Simulation summary

1. La3CoCu2 (Pnma, No. 62): DFT (r2SCAN) formation energy from the elements -0.05 eV/atom
2. PtCu2Au3 (C2/m): DFT (r2SCAN) unscreened Drude plasma frequency ħω_p 5.84 eV, unscreened plasma energy (minimum over polarisation directions) 5.58 eV, localized surface plasmon resonance quality factor −ε1/ε2 at 633 nm 0.67, fraction of incident sunlight absorbed by an opaque specimen 31 %, visible light transmission (VLT) through a 10 nm film 30 %, spectral width of the hyperbolic regime 0.00 eV
3. Sr3La3YTe8 (R-3m, No. 166): r2SCAN+rVV10 electronic density of states N(EF) with SO coupling 0.35 per eV per atom
4. Cs2CoSe2 (Ibam): r2SCAN+rVV10 density 4.68 g/cm³